First-principles data

Q: What does PBEsol + Landauer transport give for S at the (11-22)[1-100] symmetric tilt grain boundary in hcp Ru (substituting for Ru, 1.06 solute atoms per nm²) (remark: the same calculation in r2SCAN missed its lab check on pure metals' clean boundaries; may not be converged)?
A: The impurity-induced excess boundary resistance (resistance × area) is 0.090 fΩ m², the AR is 0.484 fΩ m², the average probability of electron reflection is 44.7 % and the ballistic Landauer conductance per unit area is 0.9244 ×10¹⁵ S/m².

Q: What does PBEsol + SOC + Landauer transport give for N at the Σ3 (112)[1-10] symmetric tilt grain boundary in fcc Ir (interstitial, 1.38 solute atoms per nm²) (remark: the same calculation in r2SCAN missed its lab check on pure metals' clean boundaries; may not be converged)?
A: The impurity-induced excess boundary resistance (resistance × area) is -0.056 fΩ m², the AR is 0.545 fΩ m², the average probability of electron reflection is 50.9 % and the ballistic Landauer conductance per unit area is 0.9334 ×10¹⁵ S/m².